Ir4Pd3Au3 (space group Pmmn), 2 + 2 superlattice / DFT-PBE (remark: doubtful: it includes the strain energy of another functional's geometry) / formation energy: 0.33 eV per atom
hexagonal MgPtTlSi (space group P6$_{3}$mc, #186) / DFT-PBE / formation energy: -0.32 eV per atom
CaAlIn (space group Imma), 1 + 1 superlattice / r2SCAN+rVV10 (remark: doubtful: it includes the strain energy of another functional's geometry) / formation energy: -0.40 eV per atom
trigonal YScIn$_{2}$Al$_{2}$N$_{6}$ (space group P3m1, #156), superlattice period 2 + 2 / DFT-PBEsol / formation energy: -0.93 eV per atom
monoclinic Ag$_{2}$Cu$_{2}$NiPdSn$_{2}$ (space group Pm, #6), superlattice period 1 + 1 / DFT-PBEsol / formation energy: -0.08 eV per atom
rhombohedral TaWN (space group R$\bar{3}$m, #166), superlattice period 4 + 4 / DFT-PBEsol / formation energy: -0.67 eV per atom
Y2TaNbO8 (space group P2), 1 + 1 superlattice / RPBE (remark: doubtful: it includes the strain energy of another functional's geometry) / formation energy: -3.11 eV per atom
tetragonal GaBP$_{2}$O$_{8}$ (space group P$\bar{4}$, #81), superlattice period 1 + 1 / SevenNet-0+D3(BJ) (machine-learned potential) / formation energy: -2.24 eV per atom
Ge4S2TeSe (space group Pm), 2 + 2 superlattice / DFT-r2SCAN (remark: doubtful: it includes the strain energy of another functional's geometry) / formation energy: -0.14 eV per atom
tetragonal chromium disulfide (CrS$_{2}$) (space group I$\bar{4}$2d, #122) / DFT-PBE / formation energy: -0.35 eV per atom
monoclinic Mg$_{2}$SnGeO$_{6}$ (space group Cm, #8), superlattice period 1 + 1 / DFT-r2SCAN (remark: doubtful: it includes the strain energy of another functional's geometry) / formation energy: -2.21 eV per atom
hexagonal Al$_{2}$B$_{2}$N$_{2}$AsP (space group P$\bar{6}$m2, #187), superlattice period 1 + 1 / PET-OMat-S+D3(BJ) (machine-learned potential) / formation energy: -0.31 eV per atom
monoclinic PtPdTe$_{2}$Se$_{2}$ (space group P2, #3), superlattice period 2 + 2 / PET-MAD-S 1.6 (machine-learned potential) / formation energy: -0.38 eV per atom
AlBN2 (space group P3m1) / DFT-PBEsol / formation energy: -1.07 eV per atom
cubic Y$_{3}$AlC (space group Pm$\bar{3}$m, #221) / DFT-PBEsol / formation energy: -0.45 eV per atom
Hf3Zr3C2N2 (space group R-3), 2 + 2 superlattice / DFT-PBE / formation energy: -1.15 eV per atom